Calculated properties

formula; space group; case; theory; result
Pb2HfTiO6; R3; -; GGA-PBEsol; "lowest optical-branch frequency at the BZ center (negative for an imaginary mode) 85.18 cm⁻¹; mean high-frequency relative permittivity 5.530; zero-frequency electronic refractive index (directional average) 2.352; birefringence n∥ − n⊥ relative to the optic axis -0.143"
BaCdSe2O6; R-3; on the lattice of BaSrSe2O6; HSE; lowest optical-branch frequency at the BZ center (negative for an imaginary mode) 25.69 cm⁻¹
ZrSn2S6; R-3; -; LDA; lowest optical-branch frequency at the BZ center (negative for an imaginary mode) -37.76 cm⁻¹
TiIrCoGe; I-4m2; uniaxial ε_[001] = +2%, ε⊥ = 0; SG4; lowest optical-branch frequency at the BZ center (negative for an imaginary mode) 116.6 cm⁻¹
GeSi3; I-42d; uniaxial ε_[100] = +3%, ε⊥ = 0; GFN1-xTB (tight binding); lowest optical-branch frequency at the BZ center (negative for an imaginary mode) 99.03 cm⁻¹
Ca4ZnO5; I4; [001], [110] shear strain component = +1.8%; HISS; lowest optical-branch frequency at the BZ center (negative for an imaginary mode) 102.4 cm⁻¹
LaMo2Ga2C; P4/mmm; lattice parameters set to LaMo2Si2C values; r²SCAN; lowest optical-branch frequency at the BZ center (negative for an imaginary mode) 133.2 cm⁻¹
NaInPbO4; I-4; -; GGA-PBEsol; lowest optical-branch frequency at the BZ center (negative for an imaginary mode) 116.6 cm⁻¹
LuGe2NbO8; I-4; -; CAM-B3LYP; lowest optical-branch frequency at the BZ center (negative for an imaginary mode) 152.9 cm⁻¹
WO3; P-421m; -2.25% biaxial strain in the (100) plane; HSE; lowest optical-branch frequency at the BZ center (negative for an imaginary mode) 53.77 cm⁻¹
CuAg2Sn; I4/mmm; -; PET-MAD-S 1.6 (machine-learned potential); lowest optical-branch frequency at the BZ center (negative for an imaginary mode) 79.35 cm⁻¹
Ti2RhPtGa2; P-6m2; +2.4% biaxial strain in the (0001) plane; HSE; lowest optical-branch frequency at the BZ center (negative for an imaginary mode) 67.76 cm⁻¹
In2B2AsSb3; P-4m2; -; GGA-PBEsol; lowest optical-branch frequency at the BZ center (negative for an imaginary mode) 21.83 cm⁻¹
TaTi3C2N2; I4/mmm; -; GGA-PBEsol; "lowest optical-branch frequency at the BZ center (negative for an imaginary mode) 157.1 cm⁻¹; phonon-limited basal-plane resistivity at room temperature 17.53 micro-ohm cm; ρc (phonon-limited, 300 K) 17.36 micro-ohm cm; λe-ph 0.587; conduction-electron mean free path at room temperature 5.199 nm"
Sn2Si3Ge5; R3m; -; LDA; lowest optical-branch frequency at the BZ center (negative for an imaginary mode) 39.99 cm⁻¹
PtPdAgSb; F-43m; -; HSE; lowest optical-branch frequency at the BZ center (negative for an imaginary mode) 97.18 cm⁻¹
beta-Sn; I41/amd; -; GFN1-xTB (tight binding); lowest optical-branch frequency at the BZ center (negative for an imaginary mode) -53.06 cm⁻¹
AgCuAl2Se4; I-42m; -; r²SCAN; "lowest optical-branch frequency at the BZ center (negative for an imaginary mode) 55.36 cm⁻¹; isotropic average of the lattice thermal conductivity tensor at room temperature 2.477 W/m-K; κL (⊥ c, 300 K) 2.832 W/m-K; κL,c(300 K) 1.767 W/m-K; isotropic average of the lattice thermal conductivity tensor at room temperature in the absence of isotopic disorder 2.498 W/m-K"
FrKBr2; R-3m; -; AM05; lowest optical-branch frequency at the BZ center (negative for an imaginary mode) 46.44 cm⁻¹
BiTeSe; C2/m; -; GGA-PBEsol; lowest optical-branch frequency at the BZ center (negative for an imaginary mode) 39.64 cm⁻¹
LaZrTaO6; P-31c; -; MACE-MPA-0 (machine-learned potential); lowest optical-branch frequency at the BZ center (negative for an imaginary mode) 63.00 cm⁻¹
Mg3CdZn4S8; P3m1; -; PET-OMAD-S (machine-learned potential); "lowest optical-branch frequency at the BZ center (negative for an imaginary mode) 26.78 cm⁻¹; isotropic average of the lattice thermal conductivity tensor at room temperature 8.659 W/m-K; κL (⊥ c, 300 K) 10.65 W/m-K; κL,c(300 K) 4.668 W/m-K; isotropic average of the lattice thermal conductivity tensor at room temperature in the absence of isotopic disorder 9.025 W/m-K"
Ta3Rh5; Cmmm; +0.8% equibiaxial strain in (001); MACE-MPA-0 (machine-learned potential); lowest optical-branch frequency at the BZ center (negative for an imaginary mode) 83.57 cm⁻¹
Ag2Cu; P4/nmm; -; HSEsol; lowest optical-branch frequency at the BZ center (negative for an imaginary mode) 64.73 cm⁻¹